First-principles data

When L12-ordered Au3Cu is calculated with RPA@r2SCAN, the E_f is -0.04 eV per atom. Experiment gives Au3Cu (phase not stated) a formation enthalpy of -16.1 kJ/mol (298 K).
We ran SevenNet-l3i5 (machine-learned potential) on RuNiAg5Al in Pmm2 and found that its E_f is 0.17 eV per atom.